DFT results

| Compound | Space group | Case | Theory | Result | measured |
|---|---|---|---|---|---|
| NaTlSe2S | Cm | - | LDA | CBM effective mass 0.18 m₀ | - |
| IrCu | R-3m | - | BEEF-vdW | atomic volume 13.7 Å³ per atom | - |
| monoclinic AlGaO<sub>8</sub>V<sub>2</sub> | Cm, no. 8 | - | r2SCAN | computed band gap 2.60 eV | - |
| stannite-type Cu₂HgSnTe₄ | - | under biaxial strain of +0.75% in the (001) plane | r2SCAN | energy relative to the unstrained structure 0.572 meV per atom; avg. in-plane stress (+ = tension) 0.404 GPa | - |
| cubic InO<sub>4</sub>Ta | F-43m, no. 216 | - | B3LYP | computed minimum direct energy gap 5.942 eV | - |
| AuCa | Cmcm | - | PET-MAD-S 1.6 (machine-learned potential) | atomic volume 28.1 Å³ per atom | - |
| monoclinic Cd<sub>2</sub>PSb<sub>3</sub>Sn<sub>2</sub> | C2, no. 5 | - | TM | E<sub>form</sub> 0.04 eV per atom | - |
| trigonal Al<sub>3</sub>Cu<sub>2</sub> | P-3m1, no. 164 | +2.4% shear, axes [11-20] and [0001] | r2SCAN | average nearest-neighbor distance ⟨d<sub>NN</sub>⟩ 2.452 Å; shortest center-to-vertex distance in the Cu coordination polyhedron 2.446 Å; maximum first-shell bond length around copper 2.892 Å | - |
| monoclinic Cu<sub>2</sub>MgSSe<sub>3</sub>Sn | Cm, no. 8 | - | PBEsol | atomic volume 22.7 Å³ per atom | - |
| KHF2 | R-3m | - | PBEsol | min. optical phonon freq. at Γ (imag. as negative) 130.4 cm-1; mean electronic dielectric constant ε<sub>∞</sub> 1.718; n<sub>avg</sub> (long-wavelength limit, mean over directions) 1.310; birefringence Δn (n<sub>e</sub> − n<sub>o</sub>) 0.046 | KHF2 (I4/mcm): refractive index = 1.354 (single crystal, at 589 nm, in the basal plane) |
| Cd₅SSeTe₃ | R3m | - | PET-OMAD-S (machine-learned potential) | min. optical phonon freq. at Γ (imag. as negative) 20.15 cm-1 | - |
| orthorhombic F<sub>3</sub>IPdRb<sub>2</sub> | Amm2, no. 38 | - | PBEsol | computed band gap 0.69 eV | - |
| hexagonal BrCs | P6<sub>3</sub>/mmc, no. 194 | - | PBEsol | atomic volume 46.4 Å³ per atom | - |
| α-C<sub>2</sub>Y | - | (001) in-plane biaxial strain of -2% | r2SCAN | min. optical phonon freq. at Γ (imag. as negative) 363.1 cm-1 | - |
| tetragonal Ga<sub>2</sub>Ta | P4/mmm, no. 123 | - | r2SCAN | E<sub>form</sub> -0.07 eV per atom | - |
| cubic NiS | Fm-3m, no. 225 | - | PBEsol | longitudinal sound speed in the polycrystalline material 6.208 km s⁻¹; transverse sound velocity v<sub>t</sub> of the polycrystalline aggregate 3.017 km s⁻¹; elastic-constant Debye temperature T<sub>D</sub> 433.7 K | NiS (phase not stated): Debye temperature = 287 K (calorimetric, from heat capacity near 40 K, apparently counted per formula unit rather than per atom) |